First-principles data

| Formula | System | Method | Remark | C_Q (e²qQ/h) of ⁶⁷Zn [MHz] |
|---|---|---|---|---|
| a-GaZnO (Ga:Zn = 1:2) | Zn atom (bonded to 3 O; to 4 O without the defect; 1.63 Å from the defect) at an O vacancy with one H 3.9 Å away (charge -1; as H on metal; the missing O was bonded to 4 Zn; the metals nearest to the vacant site are Zn at 1.6 Å, Zn at 1.8 Å, Zn at 1.9 Å, Zn at 2.1 Å and Zn at 2.9 Å) | HSE06 on r2SCAN geometries | such values missed their lab check; a learned potential made the glass; it may ionize in a larger cell; metals trap two of the electrons, and in HSE06 such forms are almost never as stable as charge +1 | -14.3 |